DFT results

orthorhombic CdZn$_2$S$_2$Se (Cmc2$_1$, no. 36) was studied in B3PW91, where its calculated smallest direct gap equals 2.837 eV.